Simulation summary

| Compound | Symmetry | Case | Method | Result |
|---|---|---|---|---|
| BaAl2V2O8 | #147 | constrained to the BaAl2Zr2O8 lattice | r²SCAN | total magnetic moment per atom 0.15 μ_B/atom |
| Ca2LiPt4Ge3 | #115 | - | GGA-PBEsol | heat of formation -0.81 eV atom⁻¹ |